First-principles data

With optB88-vdW//rev-vdW-DF2, we obtain for BF_ads → B_ads + F_ads on the (110) surface of molybdenum (remark: not checked against measurements) a ΔEr (each adsorbed species calculated separately) of 0.35 eV.
Calculations on the reaction Ir(CH2CHCH2)2(CH2CHCH)* → Ir(CH2CHCH2)2* + CH2CHCH* on Al/Ir-terminated IrAl(110) with rev-vdW-DF2 (remark: this method puts whole depositions too far uphill; a bond is so stretched that an adsorbate may be little more than its pieces) yield a ΔEr (each adsorbed species calculated separately) of 0.11 eV.
With optB88-vdW//rev-vdW-DF2, we obtain for the dissociation of adsorbed CH3N(CH3)CHO into adsorbed CH3N(CH3)CO and H on Cu(111) (remark: not checked against measurements) a ΔEr (each adsorbed species calculated separately) of 0.48 eV.
With optB88-vdW//rev-vdW-DF2, we obtain for the reaction RhCl2* + H* → RhCl* + HCl* on Rh(111) (remark: this method puts whole depositions too far uphill) a ΔEr (each adsorbed species calculated separately) of 1.62 eV.
Calculations on the reaction Ti(CH3CH(CH3)O)4(NH2)* → Ti(CH3CH(CH3)OH)(CH3CH(CH3)O)3(NH)* on N/Ti-terminated TiN(100) with optB88-vdW//rev-vdW-DF2 (remark: this method puts whole depositions too far uphill) yield a ΔEr (each adsorbed species calculated separately) of 1.38 eV.
Calculations on *CH3NH2 → *CH3 + *NH2 on the Al-terminated (110) facet of Al3Ta with rev-vdW-DF2 (remark: not checked against measurements) yield a ΔEr (each adsorbed species calculated separately) of -0.82 eV.
With rev-vdW-DF2//r²SCAN+rVV10, we obtain for the reaction CoCp(CO)2 → Co(C5H5)(CO)* + CO* (CoCp(CO)2 = dicarbonyl(cyclopentadienyl)cobalt) on clean W(110) (1.13 nm² supercell) (remark: not checked against measurements) a ΔE, separated reactants → adsorbed products, annealed surface of -4.77 eV.
With r²SCAN on r²SCAN+rVV10 geometries, we obtain for the reaction Si-O + H2O → Si-OH + H-O of one molecule with one Si-O bond in amorphous SiO2 (low density) (one bond selected for low ETS, r = 1.63 Å, CN(attacked Si) = 4 O, CN(leaving O) = 2 Si, θ(Si–O–Si) = 125°) (remark: the same calculation in r2SCAN+rVV10 missed its lab check on reaction energies; the glass is a bond-switching model) a product-state energy with the free molecule plus empty glass as the zero of energy (negative = more stable) of -0.17 eV.
With optB88-vdW//rev-vdW-DF2, we obtain for *CH3CCCCH3 → *CH3CC + *CH3C on the Al-terminated (100) facet of RuAl (remark: not checked against measurements) a ΔEr (each adsorbed species calculated separately) of 1.19 eV.
Calculations on the reaction CH3CO* + O* → CH2CO* + OH* on Ru(10-15) with RPBE//rev-vdW-DF2 (remark: not checked against measurements) yield a ΔEr (each adsorbed species calculated separately) of 0.37 eV.
Calculations on the reaction WF6* + Si* → WF5* + SiF* on Si-terminated tetragonal WSi2(112) with rev-vdW-DF2 (remark: this method puts whole depositions too far uphill; the surface itself rearranges) yield a ΔEr (each adsorbed species calculated separately) of -0.63 eV.
With rev-vdW-DF2, we obtain for the surface reaction SiF2I* → SiFI* + F* on the Si-terminated PtSi(011) surface (axes b < a < c) (remark: not checked against measurements) a ΔEr (each adsorbed species calculated separately) of -0.28 eV.
Calculations on the reaction MoO2Cl2 → MoO2Cl* + Cl* at a full inhibitor layer of butanethiol (bound by BuSH + OH* → C4H9S* + H2O; 5.2 per nm²) on amorphous InGaZnO4 film surface with an areal OH density of 6.9/nm² (1.16 nm² supercell) with HSE06-D3(BJ)//r²SCAN+rVV10 (remark: not checked against measurements; one patch of a glass that a learned potential made; the slab has a lower form) yield a reaction energy to the adsorbed products, relative to the separated reactants of -0.10 eV.
With optB88-vdW//r²SCAN+rVV10, we obtain for the reaction MoCl5 → MoCl4* + Cl* on hydroxylated monoclinic ZrO2(-111) facet bearing 4.5 bridging OH groups per square nanometer (1.33 nm² supercell) (remark: not checked against measurements; other bonds change too) a reaction energy to the adsorbed products, relative to the separated reactants of -3.31 eV.
With rev-vdW-DF2, we obtain for the reaction SiN(CH3)2* → N(CH3)2* + Si* on Ru/Si-terminated CsCl-type RuSi(110) (remark: not checked against measurements) a ΔEr (each adsorbed species calculated separately) of 1.07 eV.
With r²SCAN+rVV10//rev-vdW-DF2, we obtain for the formation of surface-bound ethylcyclopentadienyl and SiCl from adsorbed cyclo[C(CH2CH3)(SiCl)CHCHCHCH] on the Si termination of CoSi2(111) (remark: not checked against measurements) a ΔEr (each adsorbed species calculated separately) of -0.51 eV.